First-principles data

With HSE06 defect energies in mass action, we obtain for 4H-SiC grown at T = 2000 °C with anion share 1 and doped with Al to 10^19.2 cm^-3 a log₁₀ of the free-hole density n_h in cm⁻³ of 18.01, a log₁₀ of the solubility C_sol in cm⁻³ of 20.08 and a μ − μ_sat of -0.731 eV. Calculations on WS2, doped with 10^18.4 cm⁻³ Nb, grown at 900 °C with anion share 0 with r2SCAN yield a log₁₀ of the free-hole density n_h in cm⁻³ of 17.86 and a μ − μ_sat of -0.811 eV. With band alignment in G0W0 (on r2SCAN's bands), we obtain for WO3(10-10) [P6_3cm] an E_vac − E_VBM at the G0W0 level of 9.47 eV and a depth of the G0W0 conduction band minimum below the vacuum level at the most stable surface of 5.96 eV. In experiments on WO3 (P21/c), the electron affinity is 6.4 eV. With the study of a defect (r2SCAN, against HSE06's band edges, with one trapped carrier's self-interaction removed), we obtain for Se-site As in NaInSe2 [R-3m] a defect formation energy at mid-gap under the most favorable growth conditions of 1.29 eV. Calculations on LiThPbSb [P4/nmm] with r2SCAN+rVV10 yield a mass density of 9.02 g cm⁻³, a signed distance to the hull of all other phases (positive above) of -1 meV per atom, an energy of cohesion of 4.17 eV atom⁻¹ and a N(E_F) of 0.15 per eV per atom. Calculations on GeH3(NMe2), 120 °C with B3LYP-D3(BJ) energies with OrbMol vibrations in transition-state theory and a hole-coating simulation yield a log10 fractional coverage, slower-reacting surface of -8.65. With r2SCAN, we obtain for URh2Cd2 [I4/mmm] a ΔH_f of -0.35 eV atom⁻¹. With r2SCAN+rVV10, we obtain for LuYTe3 [R-3] a mass density of 6.30 g cm⁻³, a signed distance to the hull of all other phases (positive above) of 20 meV per atom and an energy of cohesion of 4.89 eV atom⁻¹. With r2SCAN, we obtain for Pb3ZnGe4SiO14 [P3] a magnetic moment of 0.00 μ_B/atom. Calculations on Sr2AlSbO6 [Fm-3m] with r2SCAN yield a V/N of 11.7 Å³ per atom. With r2SCAN+rVV10, we obtain for MgNiSb2F16 [P-1] a V/N of 13.1 Å³ per atom. Calculations on LaRhGe [P2_1/c] with r2SCAN yield a calculated energy band gap of 0.00 eV.